DFT results

1. TlHCO2 (Pnna), holes: r2SCAN+SOC thermoelectric power at 600 K and a carrier density of 1e+18 cm⁻³ 664 μV K⁻¹, thermoelectric power at 600 K and a carrier density of 1e+19 cm⁻³ 466 μV K⁻¹, thermoelectric power at 600 K and a carrier density of 1e+20 cm⁻³ 270 μV K⁻¹, thermoelectric power at 600 K and a carrier density of 1e+21 cm⁻³ 96 μV K⁻¹
2. BaS3 (P21212), electrons: HSE06+SOC thermoelectric power at 600 K and a carrier density of 1e+18 cm⁻³ -527 μV K⁻¹, thermoelectric power at 600 K and a carrier density of 1e+19 cm⁻³ -331 μV K⁻¹, thermoelectric power at 600 K and a carrier density of 1e+20 cm⁻³ -152 μV K⁻¹, thermoelectric power at 600 K and a carrier density of 1e+21 cm⁻³ -58 μV K⁻¹
3. ZnSnSbAs (R3m), electrons: HSE06+SOC thermoelectric power at 600 K and a carrier density of 1e+18 cm⁻³ -184 μV K⁻¹, thermoelectric power at 600 K and a carrier density of 1e+19 cm⁻³ -279 μV K⁻¹, thermoelectric power at 600 K and a carrier density of 1e+20 cm⁻³ -124 μV K⁻¹
4. Cu3AsSe3S (Cm), holes: r2SCAN+SOC (remark: The undoped crystal's own electrons and holes change the coefficient by 10 μV/K or more up to 10²¹ per cm³ at 300 K, up to 10²¹ at 600 K and up to 10²¹ at 900 K, and the second set's often at heavier doping and lower temperature too. Those values hang on the overlap, and on giving electrons and holes the same relaxation time. r2SCAN can close a real gap. HSE06 gives these bands no gap) thermoelectric power at 600 K and a carrier density of 1e+18 cm⁻³ 40 μV K⁻¹, thermoelectric power at 600 K and a carrier density of 1e+19 cm⁻³ 41 μV K⁻¹, thermoelectric power at 600 K and a carrier density of 1e+20 cm⁻³ 43 μV K⁻¹, thermoelectric power at 600 K and a carrier density of 1e+21 cm⁻³ 51 μV K⁻¹
5. RbErS2 (R-3m), holes: DFT-HSE06 thermoelectric power at 600 K and a carrier density of 1e+18 cm⁻³ 652 μV K⁻¹, thermoelectric power at 600 K and a carrier density of 1e+19 cm⁻³ 454 μV K⁻¹, thermoelectric power at 600 K and a carrier density of 1e+20 cm⁻³ 260 μV K⁻¹, thermoelectric power at 600 K and a carrier density of 1e+21 cm⁻³ 93 μV K⁻¹
6. LaV3O9 (C2221), electrons: HSE06+SOC thermoelectric power at 600 K and a carrier density of 1e+18 cm⁻³ -737 μV K⁻¹, thermoelectric power at 600 K and a carrier density of 1e+19 cm⁻³ -539 μV K⁻¹, thermoelectric power at 600 K and a carrier density of 1e+20 cm⁻³ -341 μV K⁻¹, thermoelectric power at 600 K and a carrier density of 1e+21 cm⁻³ -150 μV K⁻¹
7. YBiO4 (P21/c), holes: r2SCAN+SOC (remark: The undoped crystal's own electrons and holes change the coefficient by 10 μV/K or more up to 10¹⁸ per cm³ at 900 K, and the second set's often at heavier doping and lower temperature too. Those values hang on the gap, and on giving electrons and holes the same relaxation time. r2SCAN usually makes a gap too narrow. HSE06 gives these bands a gap of 2.29 eV; The holes are so heavy that they may hop rather than move in bands, which the calculation assumes) thermoelectric power at 600 K and a carrier density of 1e+18 cm⁻³ 798 μV K⁻¹, thermoelectric power at 600 K and a carrier density of 1e+19 cm⁻³ 600 μV K⁻¹, thermoelectric power at 600 K and a carrier density of 1e+20 cm⁻³ 402 μV K⁻¹, thermoelectric power at 600 K and a carrier density of 1e+21 cm⁻³ 207 μV K⁻¹
8. ZrOSe (P213), electrons: r2SCAN+SOC thermoelectric power at 600 K and a carrier density of 1e+18 cm⁻³ -731 μV K⁻¹, thermoelectric power at 600 K and a carrier density of 1e+19 cm⁻³ -533 μV K⁻¹, thermoelectric power at 600 K and a carrier density of 1e+20 cm⁻³ -336 μV K⁻¹, thermoelectric power at 600 K and a carrier density of 1e+21 cm⁻³ -151 μV K⁻¹
9. LuAlO3 (I4/mcm), holes: HSE06+SOC thermoelectric power at 600 K and a carrier density of 1e+18 cm⁻³ 868 μV K⁻¹, thermoelectric power at 600 K and a carrier density of 1e+19 cm⁻³ 670 μV K⁻¹, thermoelectric power at 600 K and a carrier density of 1e+20 cm⁻³ 472 μV K⁻¹, thermoelectric power at 600 K and a carrier density of 1e+21 cm⁻³ 277 μV K⁻¹
10. GeAsSe (Pnna), holes: r2SCAN+SOC thermoelectric power at 600 K and a carrier density of 1e+18 cm⁻³ 747 μV K⁻¹, thermoelectric power at 600 K and a carrier density of 1e+19 cm⁻³ 548 μV K⁻¹, thermoelectric power at 600 K and a carrier density of 1e+20 cm⁻³ 350 μV K⁻¹, thermoelectric power at 600 K and a carrier density of 1e+21 cm⁻³ 153 μV K⁻¹
11. BiScO4 (Cmmm), holes: r2SCAN+SOC (remark: The undoped crystal's own electrons and holes change the coefficient by 10 μV/K or more up to 10¹⁹ per cm³ at 900 K, and the second set's often at heavier doping and lower temperature too. Those values, of which some even have their sign reversed, hang on the gap, and on giving electrons and holes the same relaxation time. r2SCAN usually makes a gap too narrow. HSE06 gives these bands a gap of 1.80 eV) thermoelectric power at 600 K and a carrier density of 1e+18 cm⁻³ 653 μV K⁻¹, thermoelectric power at 600 K and a carrier density of 1e+19 cm⁻³ 461 μV K⁻¹, thermoelectric power at 600 K and a carrier density of 1e+20 cm⁻³ 268 μV K⁻¹, thermoelectric power at 600 K and a carrier density of 1e+21 cm⁻³ 107 μV K⁻¹
12. Mg3HfTi2N6 (C2/m), electrons: HSE06+SOC thermoelectric power at 600 K and a carrier density of 1e+18 cm⁻³ -602 μV K⁻¹, thermoelectric power at 600 K and a carrier density of 1e+19 cm⁻³ -404 μV K⁻¹, thermoelectric power at 600 K and a carrier density of 1e+20 cm⁻³ -215 μV K⁻¹, thermoelectric power at 600 K and a carrier density of 1e+21 cm⁻³ -71 μV K⁻¹
13. Cu2HgSnSeS3 (Cm), electrons: r2SCAN+SOC (remark: The undoped crystal's own electrons and holes change the coefficient by 10 μV/K or more up to 10¹⁸ per cm³ at 300 K, up to 10¹⁹ at 600 K and up to 10¹⁹ at 900 K, and the second set's often at heavier doping and lower temperature too. Those values hang on the gap, and on giving electrons and holes the same relaxation time. r2SCAN usually makes a gap too narrow. HSE06 gives these bands a gap of 0.62 eV) thermoelectric power at 600 K and a carrier density of 1e+18 cm⁻³ -55 μV K⁻¹, thermoelectric power at 600 K and a carrier density of 1e+19 cm⁻³ -83 μV K⁻¹, thermoelectric power at 600 K and a carrier density of 1e+20 cm⁻³ -75 μV K⁻¹
14. LaMgSn2 (I-42m), electrons: r2SCAN+SOC (remark: The undoped crystal's own electrons and holes change the coefficient by 10 μV/K or more up to 10²¹ per cm³ at 300 K, up to 10²¹ at 600 K and up to 10²¹ at 900 K, and the second set's often at heavier doping and lower temperature too. Those values, of which some even have their sign reversed, hang on the overlap, and on giving electrons and holes the same relaxation time. r2SCAN can close a real gap. HSE06 gives these bands no gap) thermoelectric power at 600 K and a carrier density of 1e+18 cm⁻³ 9 μV K⁻¹, thermoelectric power at 600 K and a carrier density of 1e+19 cm⁻³ 8 μV K⁻¹, thermoelectric power at 600 K and a carrier density of 1e+20 cm⁻³ 7 μV K⁻¹, thermoelectric power at 600 K and a carrier density of 1e+21 cm⁻³ -1 μV K⁻¹
15. LiCaGaN2 (P21/c), holes: HSE06+SOC thermoelectric power at 600 K and a carrier density of 1e+18 cm⁻³ 703 μV K⁻¹, thermoelectric power at 600 K and a carrier density of 1e+19 cm⁻³ 505 μV K⁻¹, thermoelectric power at 600 K and a carrier density of 1e+20 cm⁻³ 310 μV K⁻¹, thermoelectric power at 600 K and a carrier density of 1e+21 cm⁻³ 134 μV K⁻¹
16. Ca3Ta4O12F2 (R-3m), holes: r2SCAN+SOC thermoelectric power at 600 K and a carrier density of 1e+18 cm⁻³ 795 μV K⁻¹, thermoelectric power at 600 K and a carrier density of 1e+19 cm⁻³ 597 μV K⁻¹, thermoelectric power at 600 K and a carrier density of 1e+20 cm⁻³ 398 μV K⁻¹, thermoelectric power at 600 K and a carrier density of 1e+21 cm⁻³ 202 μV K⁻¹
17. CuSe2Cl (P21/c), electrons: HSE06+SOC thermoelectric power at 600 K and a carrier density of 1e+18 cm⁻³ -602 μV K⁻¹, thermoelectric power at 600 K and a carrier density of 1e+19 cm⁻³ -405 μV K⁻¹, thermoelectric power at 600 K and a carrier density of 1e+20 cm⁻³ -220 μV K⁻¹, thermoelectric power at 600 K and a carrier density of 1e+21 cm⁻³ -82 μV K⁻¹
18. brownmillerite-type Ca2Al2O5, holes: r2SCAN+SOC thermoelectric power at 600 K and a carrier density of 1e+18 cm⁻³ 660 μV K⁻¹, thermoelectric power at 600 K and a carrier density of 1e+19 cm⁻³ 461 μV K⁻¹, thermoelectric power at 600 K and a carrier density of 1e+20 cm⁻³ 264 μV K⁻¹, thermoelectric power at 600 K and a carrier density of 1e+21 cm⁻³ 85 μV K⁻¹
19. MgGaAlTeSe3 (P1), electrons: HSE06+SOC thermoelectric power at 600 K and a carrier density of 1e+18 cm⁻³ -451 μV K⁻¹, thermoelectric power at 600 K and a carrier density of 1e+19 cm⁻³ -267 μV K⁻¹, thermoelectric power at 600 K and a carrier density of 1e+20 cm⁻³ -139 μV K⁻¹, thermoelectric power at 600 K and a carrier density of 1e+21 cm⁻³ -60 μV K⁻¹
20. Mg3ZnSe4 (P-43m), holes: r2SCAN+SOC thermoelectric power at 600 K and a carrier density of 1e+18 cm⁻³ 684 μV K⁻¹, thermoelectric power at 600 K and a carrier density of 1e+19 cm⁻³ 486 μV K⁻¹, thermoelectric power at 600 K and a carrier density of 1e+20 cm⁻³ 293 μV K⁻¹, thermoelectric power at 600 K and a carrier density of 1e+21 cm⁻³ 131 μV K⁻¹
21. LiBaP (P63/mmc), holes: HSE06+SOC thermoelectric power at 600 K and a carrier density of 1e+18 cm⁻³ 576 μV K⁻¹, thermoelectric power at 600 K and a carrier density of 1e+19 cm⁻³ 380 μV K⁻¹, thermoelectric power at 600 K and a carrier density of 1e+20 cm⁻³ 203 μV K⁻¹, thermoelectric power at 600 K and a carrier density of 1e+21 cm⁻³ 83 μV K⁻¹
22. LaBiO2Te (I4mm), holes: r2SCAN+SOC (remark: The undoped crystal's own electrons and holes change the coefficient by 10 μV/K or more up to 10¹⁸ per cm³ at 600 K and up to 10¹⁹ at 900 K, and the second set's often at heavier doping and lower temperature too. Those values hang on the gap, and on giving electrons and holes the same relaxation time. r2SCAN usually makes a gap too narrow. HSE06 gives these bands a gap of 1.01 eV) thermoelectric power at 600 K and a carrier density of 1e+18 cm⁻³ 740 μV K⁻¹, thermoelectric power at 600 K and a carrier density of 1e+19 cm⁻³ 552 μV K⁻¹, thermoelectric power at 600 K and a carrier density of 1e+20 cm⁻³ 354 μV K⁻¹, thermoelectric power at 600 K and a carrier density of 1e+21 cm⁻³ 161 μV K⁻¹
23. cubic Dy2O3, electrons: r2SCAN+SOC thermoelectric power at 600 K and a carrier density of 1e+18 cm⁻³ -494 μV K⁻¹, thermoelectric power at 600 K and a carrier density of 1e+19 cm⁻³ -298 μV K⁻¹, thermoelectric power at 600 K and a carrier density of 1e+20 cm⁻³ -125 μV K⁻¹
24. Ca4In2N (I41/amd), electrons: r2SCAN+SOC (remark: The undoped crystal's own electrons and holes change the coefficient by 10 μV/K or more up to 10²¹ per cm³ at 300 K, up to 10²¹ at 600 K and up to 10²¹ at 900 K, and the second set's often at heavier doping and lower temperature too. Those values, of which some even have their sign reversed, hang on the overlap, and on giving electrons and holes the same relaxation time. r2SCAN can close a real gap. HSE06 gives these bands no gap) thermoelectric power at 600 K and a carrier density of 1e+18 cm⁻³ 22 μV K⁻¹, thermoelectric power at 600 K and a carrier density of 1e+19 cm⁻³ 22 μV K⁻¹, thermoelectric power at 600 K and a carrier density of 1e+20 cm⁻³ 22 μV K⁻¹, thermoelectric power at 600 K and a carrier density of 1e+21 cm⁻³ 21 μV K⁻¹
25. Ba3TiS5 (I4/mcm), electrons: r2SCAN+SOC thermoelectric power at 600 K and a carrier density of 1e+18 cm⁻³ -711 μV K⁻¹, thermoelectric power at 600 K and a carrier density of 1e+19 cm⁻³ -513 μV K⁻¹, thermoelectric power at 600 K and a carrier density of 1e+20 cm⁻³ -316 μV K⁻¹, thermoelectric power at 600 K and a carrier density of 1e+21 cm⁻³ -117 μV K⁻¹
26. Pd3S (Cmcm), electrons: HSE06+SOC thermoelectric power at 600 K and a carrier density of 1e+18 cm⁻³ 3 μV K⁻¹, thermoelectric power at 600 K and a carrier density of 1e+19 cm⁻³ 3 μV K⁻¹, thermoelectric power at 600 K and a carrier density of 1e+20 cm⁻³ 1 μV K⁻¹, thermoelectric power at 600 K and a carrier density of 1e+21 cm⁻³ -15 μV K⁻¹
27. anhydrite (CaSO4), electrons: HSE06+SOC thermoelectric power at 600 K and a carrier density of 1e+18 cm⁻³ -497 μV K⁻¹, thermoelectric power at 600 K and a carrier density of 1e+19 cm⁻³ -302 μV K⁻¹, thermoelectric power at 600 K and a carrier density of 1e+20 cm⁻³ -127 μV K⁻¹
28. Cu2ZnIn2S5 (Cm), electrons: r2SCAN+SOC (remark: The undoped crystal's own electrons and holes change the coefficient by 10 μV/K or more up to 10¹⁸ per cm³ at 600 K and up to 10¹⁹ at 900 K, and the second set's often at heavier doping and lower temperature too. Those values hang on the gap, and on giving electrons and holes the same relaxation time. r2SCAN usually makes a gap too narrow. HSE06 gives these bands a gap of 1.17 eV) thermoelectric power at 600 K and a carrier density of 1e+18 cm⁻³ -222 μV K⁻¹, thermoelectric power at 600 K and a carrier density of 1e+19 cm⁻³ -147 μV K⁻¹, thermoelectric power at 600 K and a carrier density of 1e+20 cm⁻³ -53 μV K⁻¹
29. CrB-type SrSi, holes: r2SCAN+SOC (remark: The undoped crystal's own electrons and holes change the coefficient by 10 μV/K or more up to 10²¹ per cm³ at 300 K, up to 10²¹ at 600 K and up to 10²¹ at 900 K, and the second set's often at heavier doping and lower temperature too. Those values, of which some even have their sign reversed, hang on the overlap, and on giving electrons and holes the same relaxation time. r2SCAN can close a real gap) thermoelectric power at 600 K and a carrier density of 1e+18 cm⁻³ -2 μV K⁻¹, thermoelectric power at 600 K and a carrier density of 1e+19 cm⁻³ -2 μV K⁻¹, thermoelectric power at 600 K and a carrier density of 1e+20 cm⁻³ -1 μV K⁻¹, thermoelectric power at 600 K and a carrier density of 1e+21 cm⁻³ 0 μV K⁻¹
30. YMgIn (P-62m), electrons: r2SCAN+SOC (remark: The undoped crystal's own electrons and holes change the coefficient by 10 μV/K or more up to 10²¹ per cm³ at 300 K, up to 10²¹ at 600 K and up to 10²¹ at 900 K, and the second set's often at heavier doping and lower temperature too. Those values hang on the overlap, and on giving electrons and holes the same relaxation time. r2SCAN can close a real gap. HSE06 gives these bands no gap) thermoelectric power at 600 K and a carrier density of 1e+18 cm⁻³ -24 μV K⁻¹, thermoelectric power at 600 K and a carrier density of 1e+19 cm⁻³ -25 μV K⁻¹, thermoelectric power at 600 K and a carrier density of 1e+20 cm⁻³ -26 μV K⁻¹, thermoelectric power at 600 K and a carrier density of 1e+21 cm⁻³ -35 μV K⁻¹
31. Ba3Sc2TeO9 (P63mc), electrons: HSE06+SOC thermoelectric power at 600 K and a carrier density of 1e+18 cm⁻³ -559 μV K⁻¹, thermoelectric power at 600 K and a carrier density of 1e+19 cm⁻³ -362 μV K⁻¹, thermoelectric power at 600 K and a carrier density of 1e+20 cm⁻³ -175 μV K⁻¹, thermoelectric power at 600 K and a carrier density of 1e+21 cm⁻³ -44 μV K⁻¹
32. HfS3 (P21/m), electrons: r2SCAN+SOC thermoelectric power at 600 K and a carrier density of 1e+18 cm⁻³ -606 μV K⁻¹, thermoelectric power at 600 K and a carrier density of 1e+19 cm⁻³ -408 μV K⁻¹, thermoelectric power at 600 K and a carrier density of 1e+20 cm⁻³ -216 μV K⁻¹, thermoelectric power at 600 K and a carrier density of 1e+21 cm⁻³ -88 μV K⁻¹